Task: estimate the r²SCAN result for a delafossite AgLuO2(0001) slab (half a layer of Ag termination above O, from the bulk band edges).
Answer: ionization potential 4.22 eV

Q: What does r²SCAN give for an O8Pt3Sr2(20-25) slab [R-3m, No. 166] (Sr termination above 4 O, from the bulk band edges)?
A: The ionization potential is 4.37 eV.